Calculated properties

A S_C center in zinc-blende silicon carbide (charge state +1, 1 unpaired electron, free-carrier scattering neglected) was studied in PBEsol (partly with r2SCAN force constants) + T-matrix and Boltzmann transport (remark: the same calculation in r2SCAN missed its lab check on dopants that give free carriers; the defect's scattering is probably a little low; leaves out scattering by the defect's spin or reorientation; may not be converged in the phonon mesh), where its defect concentration for a 10% reduction in lattice thermal conductivity at 300 K equals 8.1e+18 cm⁻³ and its defect concentration for a 50% reduction in lattice thermal conductivity at 300 K equals 1.8e+20 cm⁻³.

Within PBEsol (partly with r2SCAN force constants) + T-matrix and Boltzmann transport, a Si_In center in indium nitride (InN) (defects of charge +1, no scattering by free electrons or holes, mean over crystal directions) (remark: the same calculation in r2SCAN missed its lab check on dopants that give free carriers; the defect's scattering is probably a little low; the host's gap nearly or wholly closes in this functional) is found to have a defect concentration for a 10% reduction in lattice thermal conductivity at 300 K of 6.1e+18 cm⁻³ and a defect concentration for a 50% reduction in lattice thermal conductivity at 300 K of 1.1e+20 cm⁻³.

Within PBEsol (partly with r2SCAN force constants) + T-matrix and Boltzmann transport, a Cr_Ga center in beta-gallium oxide (Ga_oct site, q = +1, 2 unpaired electrons, phonon–free-carrier scattering neglected, directional average) (remark: the same calculation in r2SCAN missed its lab check on dopants that give free carriers; the defect's scattering is probably a little low; leaves out scattering by the defect's spin or reorientation; the change in the bonds probably reaches beyond the atoms calculated; sensitive to a small gap between the defect's levels) is found to have a defect concentration for a 10% reduction in lattice thermal conductivity at 300 K of 9.8e+19 cm⁻³.

Within PBEsol (partly with r2SCAN force constants) + T-matrix and Boltzmann transport, a P_Be center in wurtzite beryllium oxide (defects of charge +1, no scattering by free electrons or holes, mean over crystal directions) (remark: the same calculation in r2SCAN missed its lab check on dopants that give free carriers; the defect's scattering is probably a little low; from a small supercell, whose images affect the defect strongly; rough, as an atom is too loosely held to be harmonic) is found to have a defect concentration for a 10% reduction in lattice thermal conductivity at 300 K of 3.5e+18 cm⁻³ and a defect concentration for a 50% reduction in lattice thermal conductivity at 300 K of 4.3e+19 cm⁻³.